1. RbEuPS4 [P21/m], 151Eu Mössbauer spectrum: r2SCAN+rVV10 isomeric shift of Eu referred to EuF3 -12.7 mm/s, quadrupolar coupling constant at the Eu nucleus -11.34 mm/s, main component V_zz of the EFG tensor at Eu -9.02 ×10²¹ V/m², asymmetry parameter of the electric field gradient at Eu 0.41
2. La2NbIr3Ge4 [P-4m2]: DFT (r2SCAN) mean interband ε″ (800–2500 nm) 31
3. TbB2C2 [P4/mbm]: DFT (r2SCAN) average Bader volume of Tb 14.9 Å3, average Bader volume of B 3.6 Å3, average Bader volume of C 14.6 Å3
4. Hf2CoIrBi2 [Pm]: DFT (r2SCAN) per-atom electron population of the occupied Bi(6s) states 1.6, barycentre of the filled part of the Bi 6s band referenced to the valence band edge E_v -11.77 eV, per-atom electron population of the occupied Bi(6p) states 3.5, barycentre of the filled part of the Bi 6p band referenced to the valence band edge E_v -3.68 eV
5. PbGaBrCl4 [C2/m]: r2SCAN + SOC spin splitting of the valence band 0.00 meV, valence-band spin-splitting coefficient α 0.00 eV Å, energy separation of the spin-split conduction bands 0.00 meV, spin-splitting coefficient α for conduction electrons 0.00 eV Å
6. CaPdZnGa [R3m]: DFT (r2SCAN) plasma frequency ω_p 5.56 eV, v_F,rms 6.83 ×10⁵ m/s, ρλ 12.6 ×10⁻¹⁶ Ω m², minimum plasma frequency 2.99 eV, largest principal value of ω_p 6.47 eV, product of resistivity and electron mean free path along the most favourable axis 9.96 ×10⁻¹⁶ Ω m²
7. LuFeO3 [P63cm]: r2SCAN+U Fe–O nearest-neighbor distance 1.93 angstrom, Lu–O nearest-neighbor distance 2.22 angstrom
8. K2CrPN4 [I-4]: DFT (r2SCAN) saturation magnetization 0.10 T, DOS spin polarization at E_F 100 %
9. Hf2Ti3P2 [C2/m]: DFT (r2SCAN) magnetic moment per atom 0.00 μB/atom
10. Nb9Ni4Ge [I4/mcm]: DFT (r2SCAN) CIE L* 83, CIELAB a* (+ red, − green) 1, colour coordinate b* 2, C*_ab 2
11. RbNbNiS3 [P21/m]: DFT (r2SCAN) calculated energy gap 0.00 eV
12. MnRh2IrS8 [P2/m]: DFT (r2SCAN) average Bader volume of Mn 9.1 Å3, average Bader volume of Rh 14.0 Å3, average Bader volume of Ir 15.5 Å3, average Bader volume of S 16.9 Å3